Calculated properties

low-cristobalite SiO$_2$ (101) facet terminated by single silanols at 4.9/nm², Si atom (in Cl2H2NSi; bonded to N and 2 Cl, and to O of the surface) of the adsorbed product of the step O-SiCl3* + NH3 → O-SiCl2(NH2)* + HCl (earlier: SiCl4 binds at O-H and loses Cl as HCl), 0.61 nm⁻² coverage
functional: HSE06 ΔSCF on r2SCAN+rVV10 geometries
remark: its lab check passed, but had no case like this; the product may have lower forms
Si 2p3/2 XPS binding energy referred to the vacuum level of the surface before adsorption and calibrated to a single measured peak: 109.04 eV
Si 2p3/2 core-level shift with respect to the substrate line: 0.35 eV